{"compound": "Nb4Ni5O15", "space_group": "#147", "method": "hybrid DFT (HSE06)", "net magnetic moment μ [μB/atom]": 0.00}
{"compound": "BaNi5Ge3", "space_group": "Cmcm", "method": "DFT (r2SCAN)", "net magnetic moment μ [μB/atom]": 0.00}